Simulation summary

| Crystal | Symmetry | Method | Result |
|---|---|---|---|
| ScAuIn | P63/mmc | r²SCAN | reflectivity (450 nm) 49 %; reflectivity (550 nm) 56 %; reflectivity (633 nm) 58 %; reflectivity (650 nm) 58 % |
| Gd₂Pd₂O₇ pyrochlore | - | r²SCAN | gadolinium electric field gradient (Vzz) -20.2 ×10²¹ V/m²; Gd quadrupolar asymmetry parameter ηQ 0.00; absolute value of the nuclear quadrupole coupling constant of gadolinium 620 MHz; highest nuclear quadrupole resonance frequency of gadolinium 310 MHz |
| BaAu₂Ga₅ | C2/m, #12 | r²SCAN | spectral extent of optical hyperbolicity 0.00 eV; mean imaginary part of the interband dielectric function from 800 to 2500 nm 48 |
| Cs₂ThI₂Br₄ | I4/mmm, #139 | r²SCAN+rVV10 | VBM-referenced center of mass of the occupied I 5p partial DOS -0.87 eV; number of electrons in occupied 4p states per Br atom 5.4; VBM-referenced center of mass of the occupied Br 4p partial DOS -1.53 eV |